DFT results

We ran RPA@r²SCAN on Pt₄Cu (I4/mmm) and found that its formation energy per atom is -0.06 eV atom⁻¹.